First-principles data

In3NAs2 (P3m1)
functional: MS1
DOS near EF (about ±0.4 eV): 0.112 states/eV per atom

Y4RuNi3 (P4/mmm)
functional: OFR2
DOS near EF (about ±0.4 eV): 0.584 states/eV per atom

Fe2Pt5Zn (I4/mmm), no spin
functional: HSE12
DOS near EF (about ±0.4 eV): 0.441 states/eV per atom

Mo2HfPtSe8 (P2/m), at 2 GPa
functional: vdW-DF2
DOS near EF (about ±0.4 eV): 0.633 states/eV per atom

SrLaZn2Si2 (Pmma)
functional: PBEsol
DOS near EF (about ±0.4 eV): 0.509 states/eV per atom

In4Pd6SnPb (C2/m), +1% biaxial strain in the (100) plane
functional: PBEsol
DOS near EF (about ±0.4 eV): 0.322 states/eV per atom
strain energy: 1.788 meV/atom
average in-plane stress (tensile positive): 1.603 GPa

ScHf2Fe9 (R-3m), +4.5% biaxial strain in the (0001) plane
functional: r²SCAN
DOS near EF (about ±0.4 eV): 0.535 states/eV per atom
spin polarization P close to the Fermi level: -28.69 %
maximum local spin moment: 2.559 μ_B

TaPtSe4 (P2/m)
functional: HSE06+D3(BJ)
remark: doubtful: the cell's symmetry or starting geometry may have kept it from a lower structure
DOS near EF (about ±0.4 eV): 0.339 states/eV per atom